Calculated properties

compound  space group  functional  remark  result
AgNbO3  No. 12  DFT (PBEsol)  without LO-TO splitting  highest zone-center phonon frequency 732 cm-1
ordered SnS1.5Te0.5  No. 5  DFT (r2SCAN)  -  lattice constant a 11.60 Å; lattice constant b 6.009 Å; lattice constant c 6.324 Å; density 3.958 g/cm³; mean distance to the nearest neighbour 2.473 Å; β of the conventional cell 118.6 °
Cd2HgS2Se  Cm  DFT (PBE)  -  volume 28 Å³/atom
β-AlCo  -  PET-OMat-S (machine-learned potential)  -  volume 12 Å³/atom